formula; symmetry; case; method; remark; result; expt.
zinc blende GaN with Li on 2.08% of the cation sites and Si on 4.17% of the cation sites; -; stress-free, one quasi-random Ga45Si2LiN48 cell; r²SCAN+rVV10; not checked against measurements; a-axis lattice parameter 4.476 Å; -
rock salt-type AlN:Sr,Si (4.17% Sr, 4.17% Si, relative to all cations); -; fully relaxed, single Al44Sr2Si2N48 SQS; LDA; not checked against measurements; a-axis lattice parameter 4.068 Å; -
polar Pca2₁ Hf0.5Zr0.5O2 containing Mg on 6.25% of cation sites together with compensating O-site vacancies on 3.12% of O sites; -; (111) film, in-plane biaxial strain -2%, a single quasi-random Hf15Zr15Mg2O62 configuration; LDA; not checked against measurements; "a-axis lattice parameter 5.136 Å; b-axis lattice parameter 4.978 Å; c-axis length 4.991 Å"; -
InAs; F-43m; under a constant hydrostatic tension of 2 GPa; RPBE; -; a-axis length 6.365 Å; InAs (cubic, F-43m) at ambient pressure: a = 6.04 Å